DFT results

crystal & symmetry & method & remark & result \\
\hline
VNiBe & Pnma & r²SCAN & - & shear modulus μ 96 GPa; Young's modulus of elasticity 248 GPa \\
KY$_{2}$InS$_{4}$ & C2/m & HSEsol & - & computed E$_{gap}$ 2.16 eV \\
double perovskite Sr$_{2}$CrOsO$_{6}$ & R$\bar{3}$ & r2SCAN+U & - & crystallographic density D$_{x}$ 7.16 g cm⁻³; energy above the lowest-energy combination of other phases -75 meV atom⁻¹ \\
Ti$_{3}$Ta$_{2}$Os$_{5}$ & P4/mmm & GGA-PBE & - & ΔH$_{f}$ -0.53 eV/atom \\
LiPt$_{2}$O$_{4}$ & C2/c & r²SCAN & - & highest magnetic moment on any atom 0.46 μ_B; saturation magnetic polarisation J$_{s}$ 0.14 T; energy change from FM to the most stable non-FM ordering 12 meV per magnetic atom \\
PdPt$_{4}$Ga$_{2}$Al & Pbam & GGA-PBE & - & ΔH$_{f}$ -0.68 eV/atom \\
LiSrLa$_{3}$FeO$_{8}$ & Amm2 & r2SCAN+U & - & magnetic moment per atom 0.00 μB per atom \\
GdBiHfO$_{2}$ & Cmcm & r²SCAN & the magnetic order is undecided & highest magnetic moment on any atom 6.88 μ_B; saturation magnetic polarisation J$_{s}$ 0.00 T; abs(P(E$_{F}$)) 0.0 %; energy change from FM to the most stable non-FM ordering -3 meV per magnetic atom \\